Computed values

* P3121 GeO2(10-10) on Pnma LaBO3(100), fit 2: r²SCAN+rVV10 ideal work of separation (W_sep) 1.63 J/m2, minimum interfacial distance 1.51 angstrom, interfacial dipole energy 1.26 eV
* orthorhombic trinickel boride (001)/rhombohedral magnesium cyanamide (01-12) stack: r²SCAN+rVV10 (remark: this method failed a lab check: work of separation) ideal work of separation (W_sep) 1.22 J/m2
* cubic gold(111)/tetragonal terbium oxytelluride (103) stack: r²SCAN+rVV10 (remark: this method failed a lab check: work of separation) ideal work of separation (W_sep) 1.19 J/m2
* cubic magnesium oxide (100)/cubic germanium(100) stack, coincidence cell 3: r²SCAN+rVV10 ideal work of separation (W_sep) 0.358 J/m2, minimum interfacial distance 2.85 angstrom, interfacial dipole energy -0.309 eV
* I4/mmm MoSi2(101) on 6H SiC(10-10): r²SCAN+rVV10 (remark: this method failed a lab check: work of separation) ideal work of separation (W_sep) 3.17 J/m2
* cubic niobium nitride (100)/tetragonal Ag2BaGeS4(001) stack: r²SCAN+rVV10 (remark: this method failed a lab check: work of separation) ideal work of separation (W_sep) 0.814 J/m2
* orthorhombic barium titanate (010)/monoclinic lanthanum tantalate (100) stack: r²SCAN+rVV10 ideal work of separation (W_sep) 1.34 J/m2, minimum interfacial distance 2.36 angstrom, interfacial dipole energy 0.258 eV
* tetragonal Zr3Te(110)/cubic lutetium oxide (110) stack: r²SCAN+rVV10 (remark: this method failed a lab check: work of separation) ideal work of separation (W_sep) 2.14 J/m2